Calculations on gaseous EtPO3H2 (name: ethylphosphonic acid) with PBE0-D3(BJ)//ωB97X-D3(BJ) yield a VIE of 10.57 eV.